Mg$_4$SeO$_3$ (Pm-3m, No. 221)
functional: DFT-PBEsol
remark: doubtful: the cell and its end members may not have kept one structure
energy of mixing ΔE$_{mix}$ (reference states: MgO and MgSe, both in space group Fm-3m): 518.2 meV per atom